Calculated properties

an isolated pair of neutral N and Sc atoms, lowest electronic state found, spin-unrestricted; scalar-relativistic r2SCAN (remark: spin-contaminated, so the true ground state's may differ); net number of unpaired spins (0.4 Å apart) 0.00; net number of unpaired spins (0.45 Å apart) 0.00; net number of unpaired spins (0.8 Å apart) 0.00; net number of unpaired spins (0.9 Å apart) 0.00; net number of unpaired spins (1 Å apart) 0.00
isolated neutral Li–As atom pair, lowest electronic state found, spin-unrestricted; scalar-relativistic r2SCAN; net number of unpaired spins (1.4 Å apart) 0.00; net number of unpaired spins (1.5 Å apart) 2; net number of unpaired spins (1.6 Å apart) 2; net number of unpaired spins (1.8 Å apart) 2; net number of unpaired spins (2 Å apart) 2
isolated system of two neutral zirconium atoms, lowest electronic state found, spin-unrestricted; scalar-relativistic r2SCAN; net number of unpaired spins (0.9 Å apart) 0.00; net number of unpaired spins (1 Å apart) 2; net number of unpaired spins (1.1 Å apart) 2; net number of unpaired spins (1.2 Å apart) 2; net number of unpaired spins (2 Å apart) 2; net number of unpaired spins (2.2 Å apart) 2
isolated neutral Cl–La atom pair, lowest electronic state found, spin-unrestricted; scalar-relativistic Hartree-Fock (remark: unlike r2SCAN's); net number of unpaired spins (0.3 Å apart) 2; net number of unpaired spins (0.4 Å apart) 0.00; net number of unpaired spins (0.9 Å apart) 2; net number of unpaired spins (1.3 Å apart) 4; net number of unpaired spins (2 Å apart) 0.00
an isolated pair of neutral He and Hf atoms, lowest electronic state found, spin-unrestricted; scalar-relativistic LDA (remark: unlike r2SCAN's); net number of unpaired spins (0.15 Å apart) 4; net number of unpaired spins (0.2 Å apart) 4; net number of unpaired spins (0.4 Å apart) 2
an isolated pair of neutral Ga and Y atoms, lowest electronic state found, spin-unrestricted; scalar-relativistic r2SCAN; net number of unpaired spins (0.3 Å apart) 2; net number of unpaired spins (0.35 Å apart) 2; net number of unpaired spins (0.4 Å apart) 2; net number of unpaired spins (0.45 Å apart) 2; net number of unpaired spins (0.5 Å apart) 2; net number of unpaired spins (0.6 Å apart) 4
isolated neutral S–Os atom pair, lowest electronic state found, spin-unrestricted; scalar-relativistic Hartree-Fock (remark: unlike r2SCAN's); net number of unpaired spins (1.5 Å apart) 2; net number of unpaired spins (1.6 Å apart) 4; net number of unpaired spins (1.8 Å apart) 4
isolated neutral In–Sb atom pair, lowest electronic state found, spin-unrestricted; scalar-relativistic r2SCAN; net number of unpaired spins (0.8 Å apart) 2; net number of unpaired spins (1 Å apart) 0.00; net number of unpaired spins (1.1 Å apart) 0.00; net number of unpaired spins (1.2 Å apart) 0.00; net number of unpaired spins (1.3 Å apart) 0.00; net number of unpaired spins (1.4 Å apart) 0.00
isolated neutral S–Pd atom pair, lowest electronic state found, spin-unrestricted; scalar-relativistic ωB97M-V (remark: unlike r2SCAN's); net number of unpaired spins (0.9 Å apart) 0.00
an isolated pair of neutral He and V atoms, lowest electronic state found, spin-unrestricted; scalar-relativistic r2SCAN; net number of unpaired spins (0.7 Å apart) 3; net number of unpaired spins (0.8 Å apart) 3; net number of unpaired spins (0.9 Å apart) 3; net number of unpaired spins (1 Å apart) 3; net number of unpaired spins (1.1 Å apart) 5; net number of unpaired spins (1.2 Å apart) 5
an isolated pair of neutral V and As atoms, lowest electronic state found, spin-unrestricted; scalar-relativistic CCSD(T) (remark: unlike r2SCAN's); net number of unpaired spins (1.5 Å apart) 2
isolated neutral Hf–Re atom pair, lowest electronic state found, spin-unrestricted; scalar-relativistic LDA (remark: unlike r2SCAN's); net number of unpaired spins (0.45 Å apart) 3; net number of unpaired spins (0.5 Å apart) 3